Task: estimate the PBEsol result for AlAs2BGaP in P1 (ordered, space group P1, 56% unlike pairs) (remark: doubtful: it relaxed to a cell whose proportions differ from the given one's by over 8%).
Answer: volume 18.6 Å³/atom

Task: estimate the r2SCAN result for CuGa4Ir3La2 in P-4m2 (-2% isotropic strain within the (110) plane).
Answer: volume 18.8 Å³/atom